{"compound": "CdIr₂O₂₄Sr₇Ti₆", "space_group": "P2", "method": "DFT-HSE06", "calculated band gap Eg [eV]": 1.51}
{"compound": "Cd₂Mg₆O", "space_group": "Fm3̄m", "method": "r2SCAN+rVV10", "calculated band gap Eg [eV]": 0.00}